When an O atom (bonded to 2 In and 1 Ga at 1.80 to 2.11 Å) in amorphous InGaO_x (In/Ga = 1/2) (defect-free, quenched sample 8) is calculated with HSE06 on r2SCAN geometries (remark: such values missed their lab check; a learned potential made the glass), the ¹⁷O quadrupolar coupling constant C_Q is 6.36 MHz.
We ran LAK on r2SCAN geometries on an O atom (bonded to 3 Ga and 1 Zn; 3.15 Å from the defect) at an O vacancy (charge 0; the missing O was bonded to 1 In and 3 Ga; nearest metals Ga at 1.5 Å, Ga at 2.0 Å, Ga at 2.4 Å, In at 2.5 Å and Ga at 3.2 Å) in non-crystalline In–Ga–Zn oxide with [In]:[Ga]:[Zn] = 1:4:1 (remark: such values missed their lab check; a learned potential made the glass) and found that its ¹⁷O quadrupolar coupling constant C_Q is 2.36 MHz.
We ran HSE06 on r2SCAN geometries on an O atom (bonded to 3 In and 1 Zn; 3.02 Å from the defect) at interstitial H (charge -1; as H on metal; nearest metals Ga at 1.6 Å, In at 2.2 Å, Zn at 2.6 Å, Zn at 2.7 Å and Ga at 3.6 Å) in non-crystalline In–Ga–Zn oxide with [In]:[Ga]:[Zn] = 1:1:2 (remark: such values missed their lab check; a learned potential made the glass; usually not the lowest form at this charge; includes a lasting rearrangement of the glass) and found that its ¹⁷O quadrupolar coupling constant C_Q is 2.04 MHz.
We ran HSE06 on r2SCAN geometries on an O atom (bonded to 1 Ga and 2 Zn at 1.84 to 2.07 Å) in amorphous GaZnO_x (Ga/Zn = 1/1) (defect-free, quenched sample 7) (remark: such values missed their lab check; a learned potential made the glass) and found that its ¹⁷O quadrupolar coupling constant C_Q is 4.29 MHz.
We ran HSE06 on r2SCAN geometries on an O atom (bonded to 2 In and 1 Ga; 3.09 Å from the defect) at an O vacancy holding one H (charge -1; as H on metal; the missing O was bonded to 2 In and 2 Ga; nearest metals Ga at 1.7 Å, Ga at 1.9 Å, In at 2.9 Å, In at 3.4 Å and In at 3.4 Å) in non-crystalline In–Ga–Zn oxide with [In]:[Ga]:[Zn] = 3:2:1 (remark: such values missed their lab check; a learned potential made the glass; it may ionize in a larger cell; metals trap two of the electrons, and in HSE06 such forms are almost never as stable as charge +1; includes a lasting rearrangement of the glass) and found that its ¹⁷O quadrupolar coupling constant C_Q is 4.90 MHz.
When an O atom (bonded to 1 In, 2 Ga and 1 Zn; 3.91 Å from the defect) at interstitial H (charge +1; as a hydroxyl; nearest metals Ga at 2.2 Å, Zn at 2.3 Å, Zn at 2.3 Å, Zn at 2.7 Å and Zn at 2.8 Å) in amorphous In-Ga-Zn oxide (In:Ga:Zn = 1:3:6) is calculated with HSE06 on r2SCAN geometries (remark: such values missed their lab check; a learned potential made the glass; includes a lasting rearrangement of the glass), the ¹⁷O quadrupolar coupling constant C_Q is 3.07 MHz.
When an O atom (bonded to 4 Zn; 3.00 Å from the defect) at interstitial H (charge -1; as H on metal; nearest metals Zn at 1.7 Å, Zn at 1.8 Å, Zn at 2.8 Å, Zn at 3.3 Å and Zn at 3.4 Å) in amorphous GaZnO_x (Ga/Zn = 1/5) is calculated with HSE06 on r2SCAN geometries (remark: such values missed their lab check; a learned potential made the glass; usually not the lowest form at this charge), the ¹⁷O quadrupolar coupling constant C_Q is 2.62 MHz.
When an O atom (bonded to 3 In and 1 Zn at 1.97 to 2.39 Å) in amorphous InZnO_x (In/Zn = 5/1) (defect-free, quenched sample 3) is calculated with HSE06 on r2SCAN geometries (remark: such values missed their lab check; a learned potential made the glass), the ¹⁷O quadrupolar coupling constant C_Q is -2.37 MHz.
When an O atom (of a hydroxyl; neighbours Ga at 1.84 Å (which has 4 O), In at 2.11 Å (6 O); H at 1.002 Å; 1.0 Å from the defect) at an O vacancy holding two H (charge +2; as one H on metal and a hydroxyl; the missing O was bonded to 1 In, 1 Ga and 1 Zn; nearest metals Zn at 1.9 Å, Ga at 2.1 Å, In at 2.9 Å, Ga at 3.3 Å and Ga at 3.3 Å) in amorphous In-Ga-Zn oxide (In:Ga:Zn = 1:2:1) is calculated with r2SCAN (remark: such values missed their lab check; a learned potential made the glass; the sign means little, as η is near 1), the ¹⁷O quadrupolar coupling constant C_Q is 5.54 MHz and the quadrupolar asymmetry parameter η_Q is 0.85.
When an O atom (bonded to 1 Ga and 2 Zn; 3.28 Å from the defect) at an O vacancy (charge 0; the missing O was bonded to 1 In and 3 Zn; nearest metals In at 1.8 Å, Zn at 1.9 Å, Zn at 2.1 Å, Zn at 2.7 Å and Zn at 3.7 Å) in non-crystalline In–Ga–Zn oxide with [In]:[Ga]:[Zn] = 5:1:6 is calculated with HSE06 on r2SCAN geometries (remark: such values missed their lab check; a learned potential made the glass), the ¹⁷O quadrupolar coupling constant C_Q is 5.10 MHz.
We ran r2SCAN on an O atom (bonded to 1 Ga and 3 Zn; 3.56 Å from the defect) at an O vacancy holding one H (charge +1; as H on metal; the missing O was bonded to 1 Ga and 3 Zn; nearest metals Ga at 1.9 Å, Zn at 2.0 Å, Zn at 2.5 Å, Zn at 2.6 Å and Zn at 3.5 Å) in amorphous GaZnO_x (Ga/Zn = 1/2) (remark: such values missed their lab check; a learned potential made the glass; the sign means little, as η is near 1) and found that its ¹⁷O quadrupolar coupling constant C_Q is -2.57 MHz and its quadrupolar asymmetry parameter η_Q is 0.96.
When an O atom (bonded to 1 In, 1 Ga and 2 Zn; 3.40 Å from the defect) at interstitial H (charge +1; as a hydroxyl; nearest metals Ga at 2.4 Å, Zn at 2.6 Å, Ga at 2.7 Å, Ga at 2.9 Å and Zn at 3.0 Å) in non-crystalline In–Ga–Zn oxide with [In]:[Ga]:[Zn] = 1:3:2 is calculated with r2SCAN (remark: such values missed their lab check; a learned potential made the glass), the ¹⁷O quadrupolar coupling constant C_Q is -2.08 MHz and the quadrupolar asymmetry parameter η_Q is 0.68.
When an O atom (bonded to 4 In; 3.00 Å from the defect) at an O vacancy (charge 0; the missing O was bonded to 3 In and 1 Zn; nearest metals In at 1.2 Å, In at 2.2 Å, In at 2.4 Å, Zn at 2.6 Å and In at 3.6 Å) in amorphous InZnO_x (In/Zn = 2/1) is calculated with HSE06 on r2SCAN geometries (remark: such values missed their lab check; a learned potential made the glass; it may ionize in a larger cell), the ¹⁷O quadrupolar coupling constant C_Q is -2.12 MHz.
When an O atom (bonded to 3 In and 1 Ga; 2.79 Å from the defect) at interstitial H (charge -1; as H on metal; nearest metals In at 1.8 Å, Ga at 2.3 Å, In at 2.9 Å, In at 2.9 Å and In at 3.7 Å) in amorphous In-Ga-Zn oxide (In:Ga:Zn = 10:1:1) is calculated with r2SCAN (remark: such values missed their lab check; a learned potential made the glass; usually not the lowest form at this charge), the ¹⁷O quadrupolar coupling constant C_Q is 5.20 MHz and the quadrupolar asymmetry parameter η_Q is 0.14.
When an O atom (bonded to 2 In and 1 Ga; 3.38 Å from the defect) at an O vacancy with one H 2.6 Å away (charge -1; as H on metal; the missing O was bonded to 1 In, 1 Ga and 1 Zn; the metals nearest to the vacant site are In at 1.5 Å, Ga at 1.6 Å, Ga at 2.6 Å, Ga at 3.5 Å and Ga at 3.6 Å) in amorphous form of InGaZnO₄ is calculated with LAK on r2SCAN geometries (remark: such values missed their lab check; a learned potential made the glass; the structure isn't a minimum in HSE06; metals trap two of the electrons, and in HSE06 such forms are almost never as stable as charge +1), the ¹⁷O quadrupolar coupling constant C_Q is 4.54 MHz.
We ran LAK on r2SCAN geometries on an O atom (bonded to 2 In and 2 Zn; 3.48 Å from the defect) at interstitial H (charge +1; as a hydroxyl; nearest metals Zn at 2.3 Å, Zn at 2.4 Å, Zn at 2.5 Å, In at 2.6 Å and Zn at 2.7 Å) in amorphous InZnO_x (In/Zn = 1/2) (remark: such values missed their lab check; a learned potential made the glass; includes a lasting rearrangement of the glass; the sign means little, as η is near 1) and found that its ¹⁷O quadrupolar coupling constant C_Q is 1.32 MHz.
We ran HSE06 on r2SCAN geometries on an O atom (bonded to 3 In and 1 Zn; 2.94 Å from the defect) at an O vacancy (charge +2; the missing O was bonded to 2 In, 1 Ga and 1 Zn; nearest metals In at 2.0 Å, Zn at 2.0 Å, In at 2.4 Å, Ga at 2.6 Å and Ga at 3.6 Å) in non-crystalline In–Ga–Zn oxide with [In]:[Ga]:[Zn] = 2:3:1 (remark: such values missed their lab check; a learned potential made the glass) and found that its ¹⁷O quadrupolar coupling constant C_Q is -4.23 MHz.
When an O atom (bonded to 1 In and 2 Ga at 1.82 to 2.11 Å) (the higher in coupling of 2 such) in amorphous InGaO_x (In/Ga = 1/1) (defect-free, quenched sample 7) is calculated with HSE06 on r2SCAN geometries (remark: such values missed their lab check; a learned potential made the glass), the ¹⁷O quadrupolar coupling constant C_Q is 5.85 MHz.
When an O atom (bonded to 3 Ga; 2.66 Å from the defect) at interstitial H (charge -1; as H on metal; nearest metals Ga at 1.5 Å, Ga at 3.0 Å, Ga at 3.0 Å, Ga at 3.2 Å and Ga at 3.3 Å) in amorphous InGaO_x (In/Ga = 1/5) is calculated with r2SCAN (remark: such values missed their lab check; a learned potential made the glass; usually not the lowest form at this charge), the ¹⁷O quadrupolar coupling constant C_Q is 7.20 MHz and the quadrupolar asymmetry parameter η_Q is 0.24.
We ran HSE06 on r2SCAN geometries on an O atom (bonded to 3 In and 1 Ga at 1.89 to 2.35 Å) in amorphous In-Ga-Zn oxide (In:Ga:Zn = 3:1:1) (defect-free, quenched sample 7) (remark: such values missed their lab check; a learned potential made the glass) and found that its ¹⁷O quadrupolar coupling constant C_Q is -2.00 MHz.
When an O atom (bonded to 2 Ga and 1 Zn; 2.90 Å from the defect) at an O vacancy holding two H (charge +2; as one H on metal and a hydroxyl; the missing O was bonded to 2 Ga and 1 Zn; nearest metals Ga at 1.7 Å, Zn at 2.0 Å, Ga at 2.5 Å, Zn at 2.9 Å and Ga at 3.1 Å) in amorphous Ga-Zn oxide (Ga:Zn = 2:1) is calculated with HSE06 on r2SCAN geometries (remark: such values missed their lab check; a learned potential made the glass; includes a lasting rearrangement of the glass), the ¹⁷O quadrupolar coupling constant C_Q is 6.13 MHz.
We ran LAK on r2SCAN geometries on an O atom (of a hydroxyl; neighbours Ga at 1.86 Å (which has 4 O), Ga at 1.89 Å (4 O); H at 1.001 Å; 1.0 Å from the defect) at an O vacancy holding two H (charge +2; as one H on metal and a hydroxyl; the missing O was bonded to 3 Ga; nearest metals Ga at 1.6 Å, Ga at 2.6 Å, Ga at 3.0 Å, Ga at 3.3 Å and Ga at 3.3 Å) in amorphous Ga-Zn oxide (Ga:Zn = 5:1) (remark: such values missed their lab check; a learned potential made the glass) and found that its ¹⁷O quadrupolar coupling constant C_Q is 5.13 MHz and its quadrupolar asymmetry parameter η_Q is 0.66.
When an O atom (bonded to 4 In; 2.87 Å from the defect) at an O vacancy holding two H (charge 0; as two H on metals; the missing O was bonded to 1 In, 2 Ga and 1 Zn; nearest metals Ga at 1.7 Å, Zn at 1.8 Å, In at 2.2 Å, Ga at 3.1 Å and In at 3.7 Å) in non-crystalline In–Ga–Zn oxide with [In]:[Ga]:[Zn] = 2:1:1 is calculated with LAK on r2SCAN geometries (remark: such values missed their lab check; a learned potential made the glass), the ¹⁷O quadrupolar coupling constant C_Q is -1.27 MHz.
When an O atom (bonded to 2 In and 1 Ga; 3.93 Å from the defect) at interstitial H (charge +1; as a hydroxyl; nearest metals In at 2.6 Å, Zn at 2.7 Å, In at 2.7 Å, Ga at 2.7 Å and In at 3.0 Å) in non-crystalline In–Ga–Zn oxide with [In]:[Ga]:[Zn] = 2:1:2 is calculated with r2SCAN (remark: such values missed their lab check; a learned potential made the glass), the ¹⁷O quadrupolar coupling constant C_Q is 5.53 MHz and the quadrupolar asymmetry parameter η_Q is 0.62.
When an O atom (bonded to 3 In at 2.08 to 2.26 Å) in amorphous In-Ga oxide (In:Ga = 3:1) (defect-free, quenched sample 8) is calculated with HSE06 on r2SCAN geometries (remark: such values missed their lab check; a learned potential made the glass), the ¹⁷O quadrupolar coupling constant C_Q is 4.70 MHz.
When an O atom (bonded to 2 In and 2 Zn; 3.15 Å from the defect) at an O vacancy holding one H (charge +1; as H on metal; the missing O was bonded to 4 In; nearest metals In at 2.0 Å, In at 2.0 Å, In at 2.3 Å, In at 3.6 Å and In at 3.6 Å) in non-crystalline In–Ga–Zn oxide with [In]:[Ga]:[Zn] = 5:1:3 is calculated with r2SCAN (remark: such values missed their lab check; a learned potential made the glass), the ¹⁷O quadrupolar coupling constant C_Q is -1.78 MHz and the quadrupolar asymmetry parameter η_Q is 0.53.
We ran r2SCAN on an O atom (neighbours Zn at 1.90 Å (which has 4 O), Zn at 1.94 Å (4 O), Zn at 1.98 Å (4 O), Zn at 2.25 Å (5 O); 2.56 Å from the defect) at interstitial H (charge -1; as H on metal; nearest metals In at 1.8 Å, Zn at 2.5 Å, Zn at 2.6 Å, Zn at 2.7 Å and Zn at 3.2 Å) in amorphous InZnO_x (In/Zn = 1/3) (remark: such values missed their lab check; a learned potential made the glass; usually not the lowest form at this charge) and found that its ¹⁷O quadrupolar coupling constant C_Q is 2.66 MHz and its quadrupolar asymmetry parameter η_Q is 0.74.
When an O atom (bonded to 3 Ga at 1.84 to 2.14 Å) in amorphous form of Ga₂O₃ (defect-free, quenched sample 8) is calculated with r2SCAN (remark: such values missed their lab check; a learned potential made the glass), the ¹⁷O quadrupolar coupling constant C_Q is 4.77 MHz and the quadrupolar asymmetry parameter η_Q is 0.80.
We ran HSE06 on r2SCAN geometries on an O atom (bonded to 1 In and 2 Zn; 3.48 Å from the defect) at an O vacancy holding one H (charge +1; as H on metal; the missing O was bonded to 3 In; nearest metals In at 2.1 Å, In at 2.2 Å, In at 2.6 Å, Ga at 2.7 Å and Ga at 3.2 Å) in non-crystalline In–Ga–Zn oxide with [In]:[Ga]:[Zn] = 2:1:3 (remark: such values missed their lab check; a learned potential made the glass) and found that its ¹⁷O quadrupolar coupling constant C_Q is 4.07 MHz.